Calculations on monoclinic Na2GeN2 in C2/m with PET-OMat-S+D3(BJ) (machine-learned potential) yield a K0 of 42 GPa.